{"compound": "elemental silicon (Si)", "space_group": "Cmcm", "method": "DFT (r2SCAN)", "effective mass of electrons [m_e]": 0.99, "observed": "Si (phase not stated): electron mass = 0.19 m_e (light electrons (smaller of two masses))"}
{"compound": "β-silver orthomolybdate", "method": "DFT (r2SCAN)", "effective mass of electrons [m_e]": 0.96}
{"compound": "(C4H6O4)(CH4N2S)2", "space_group": "P-1", "method": "r2SCAN+rVV10", "effective mass of electrons [m_e]": 5.10}
{"compound": "MgAuO2", "space_group": "P-1", "method": "DFT (r2SCAN)", "effective mass of electrons [m_e]": 0.59}
{"compound": "barium copper sulfide Ba5Cu2S6", "space_group": "Pbam", "method": "r2SCAN+rVV10", "effective mass of electrons [m_e]": 0.48}
{"compound": "Zr3O3N2", "space_group": "Cm", "method": "DFT (r2SCAN)", "effective mass of electrons [m_e]": 1.20}
{"compound": "Ba2SiSe4", "space_group": "P21/m", "method": "r2SCAN+rVV10", "effective mass of electrons [m_e]": 0.70}
{"compound": "LaMgPH2", "space_group": "P4mm", "method": "DFT (r2SCAN)", "effective mass of electrons [m_e]": 0.61}
{"compound": "orthorhombic calcium hafnium oxide", "space_group": "Pnma", "method": "DFT (r2SCAN)", "effective mass of electrons [m_e]": 0.95}
{"compound": "RbK2CrF6", "space_group": "P21/c", "method": "r2SCAN+U", "effective mass of electrons [m_e]": 17.00}
{"compound": "SrLaON", "space_group": "Pmma", "method": "DFT (r2SCAN)", "effective mass of electrons [m_e]": 0.41}
{"compound": "Ba3Ca(CN2)N2", "space_group": "Pnma", "method": "DFT (r2SCAN)", "effective mass of electrons [m_e]": 0.95}
{"compound": "iron titanium ruthenium oxide FeTiRuO6", "space_group": "P-31c", "method": "r2SCAN+U", "effective mass of electrons [m_e]": 2.40}
{"compound": "cesium lithium gallium phosphide Cs2LiGaP2", "space_group": "Ibam", "method": "r2SCAN+rVV10", "effective mass of electrons [m_e]": 0.70}
{"compound": "sodium manganese selenide Na2MnSe3", "space_group": "C2/m", "method": "DFT (r2SCAN)", "effective mass of electrons [m_e]": 1.90}
{"compound": "Li3La2NpS6", "space_group": "C2/m", "method": "DFT (r2SCAN)", "effective mass of electrons [m_e]": 0.59}
{"compound": "C11H10ClNO2S", "space_group": "P-1", "method": "r2SCAN+rVV10", "effective mass of electrons [m_e]": 6.80}
{"compound": "clinobarylite (BaBe2Si2O7)", "method": "DFT (r2SCAN)", "effective mass of electrons [m_e]": 0.46}
{"compound": "C16H18N2O3S", "space_group": "P-1", "method": "r2SCAN+rVV10", "effective mass of electrons [m_e]": 6.20}
{"compound": "NaFePO4", "space_group": "Pnma", "method": "r2SCAN+U", "effective mass of electrons [m_e]": 1.20}
{"compound": "BaZnPF", "space_group": "P4/nmm", "method": "DFT (r2SCAN)", "effective mass of electrons [m_e]": 0.26}
{"compound": "Ba4As2O", "space_group": "Cmce", "method": "r2SCAN+rVV10", "effective mass of electrons [m_e]": 0.36}
{"compound": "dipotassium hexafluoronickelate (K2NiF6)", "space_group": "Fm-3m", "method": "r2SCAN+U", "effective mass of electrons [m_e]": 3.50}
{"compound": "LiScPo2", "space_group": "P-3m1", "method": "r2SCAN+rVV10", "effective mass of electrons [m_e]": 0.68}